Computed values

PBEsol+SOC predicts that a sheet of GeSeTe (remark: doubtful) has a work function Φ of 5.1 eV.

DFT (PBEsol) gives an ultrathin sheet of MoSnTe4 (remark: doubtful) a work function Φ of 4.4 eV.

DFT (PBEsol) gives an ultrathin sheet of niobium disulfide (NbS2) (uniaxial strain of +2% in the sheet plane, transverse to the shortest primitive vector) a work function Φ of 5.3 eV.

r²SCAN+rVV10 predicts that an ultrathin sheet of ReOsO6 (in-plane strain: +3.2%, biaxial) (remark: doubtful) has a work function Φ of 6.3 eV.

BLYP+D3(BJ) predicts that a sheet of SnGeBi4Se8 (+1% biaxial strain in its plane) (remark: doubtful) has a work function Φ of 5.4 eV.

DFT (PBEsol) predicts that a sheet of Ge2SSe3 (remark: doubtful) has a work function Φ of 5.7 eV.

DFT (PBEsol) predicts that an ultrathin sheet of Ga3Na3Se4Te2 (remark: doubtful) has a work function Φ of 5.1 eV.

rSCAN gives an ultrathin sheet of molybdenum ditelluride (MoTe2) a work function Φ of 4.8 eV.

DFT-LDA gives an ultrathin sheet of SnSeTe (in-plane strain: +3%, biaxial) a work function Φ of 5.6 eV.

DFT (PBEsol) predicts that an ultrathin sheet of SnZrSe4 has a work function Φ of 5.9 eV.

DFT-LDA predicts that an ultrathin sheet of copper(II) chloride (CuCl2) (uniaxial strain of -2.4% in the sheet plane, transverse to the shortest primitive vector) (remark: doubtful) has a work function Φ of 6.8 eV.

DFT-LDA gives an ultrathin sheet of NbSeTe (at the lattice parameters of MoSeTe) (remark: doubtful) a work function Φ of 5.1 eV.

DFT-LDA predicts that an ultrathin sheet of MoTaS2Se2 (+2% uniaxial strain along the shortest lattice vector) (remark: doubtful) has a work function Φ of 6.1 eV.

DFT (PBEsol) gives an ultrathin sheet of ReWO6 (remark: doubtful) a work function Φ of 6.9 eV.

SOGGA predicts that a sheet of NpSO5 (remark: doubtful) has a work function Φ of 6.2 eV.

rev-vdW-DF2 gives an ultrathin sheet of ReSeTe a work function Φ of 4.5 eV.